O vacancy near the o-HfO₂(100)/a-SiO₂ interface, 0.6 Å from interface 1 in a-SiO₂, coordinated by 1 Hf and 1 Si / r²SCAN (remark: one site in one model; the carrier is trapped on other atoms nearby; not converged with the cell's size; the same calculation in HSE06 missed its lab check) / thermodynamic transition level (0/-2) with respect to the valence band maximum of orthorhombic HfO₂ 4.58 eV